With PBEsol, we obtain for In2AlGaSe4 in P1 a minimum optical phonon frequency ω_min at the Γ point (imaginary modes negative) of 10.84 cm^-1.
With r²SCAN, we obtain for Ca1 F6 La1 Na1 in #143 a minimum optical phonon frequency ω_min at the Γ point (imaginary modes negative) of 93.78 cm^-1.
With SevenNet-l3i5 (machine-learned potential), we obtain for Cu3 O1 in #162 (at 6 GPa) (remark: doubtful: it relaxed to a cell whose proportions differ from the given one's by over 8%) a minimum optical phonon frequency ω_min at the Γ point (imaginary modes negative) of 107.4 cm^-1.
With PBEsol, we obtain for F1 Na2 Sb1 Sr1 in #123 a minimum optical phonon frequency ω_min at the Γ point (imaginary modes negative) of 77.71 cm^-1.
With MACE-MPA-0 (machine-learned potential), we obtain for Be1 Cd1 Ge2 P4 in #82 a minimum optical phonon frequency ω_min at the Γ point (imaginary modes negative) of 73.70 cm^-1.
Calculations on In1 Y2 Zn1 in #123 (uniaxially strained by +2.4% along [001]) with r²SCAN yield a minimum optical phonon frequency ω_min at the Γ point (imaginary modes negative) of 100.3 cm^-1.
Calculations on RhSn2 in I4/mcm with PET-OMAD-S (machine-learned potential) yield a minimum optical phonon frequency ω_min at the Γ point (imaginary modes negative) of 61.37 cm^-1.
With PET-OMAD-S+D3(BJ) (machine-learned potential), we obtain for Ga2TeSe in P-6m2 a minimum optical phonon frequency ω_min at the Γ point (imaginary modes negative) of 26.31 cm^-1.
Calculations on Hf3 Pd2 Zn1 in #99 with MACE-MPA-0 (machine-learned potential) yield a minimum optical phonon frequency ω_min at the Γ point (imaginary modes negative) of 58.63 cm^-1.
With r²SCAN, we obtain for tantalum monocarbide in #63 (in the TaB lattice) a minimum optical phonon frequency ω_min at the Γ point (imaginary modes negative) of -119.4 cm^-1.
Calculations on KPtO6I in P312 with MACE-MPA-0+D3(BJ) (machine-learned potential) yield a minimum optical phonon frequency ω_min at the Γ point (imaginary modes negative) of 104.6 cm^-1.
With r²SCAN, we obtain for Ba1 Hf1 S4 Sr1 in #11 a minimum optical phonon frequency ω_min at the Γ point (imaginary modes negative) of -55.14 cm^-1, an ε∞ (isotropic average) of 4.391 and a mean long-wavelength refractive index of 2.095.
With MACE-MPA-0 (machine-learned potential), we obtain for BaLaNi2Ru2Ge4 in C222 a minimum optical phonon frequency ω_min at the Γ point (imaginary modes negative) of 58.69 cm^-1.
With PBEsol, we obtain for Ta4 W1 in #166 (uniaxial ε_[11-20] = -4.5%, ε⊥ = 0) a minimum optical phonon frequency ω_min at the Γ point (imaginary modes negative) of 137.7 cm^-1.
Experimentally, CuInS2 (I-42d) has a thermal conductivity of 0.037 W/(cm K) (chalcopyrite). Calculations on roquesite (copper indium disulfide) with r²SCAN yield a minimum optical phonon frequency ω_min at the Γ point (imaginary modes negative) of 71.95 cm^-1, a direction-averaged lattice contribution to the thermal conductivity at room temperature of 8.908 W/m-K, a κL perpendicular to c at room temperature of 8.909 W/m-K, a c-axis lattice thermal conductivity at room temperature of 8.905 W/m-K and a Tr(κL)/3 at room temperature with zero isotopic mass variance of 8.943 W/m-K.
Calculations on Na1 Rh1 Se2 in #160 with PBEsol yield a minimum optical phonon frequency ω_min at the Γ point (imaginary modes negative) of 107.8 cm^-1.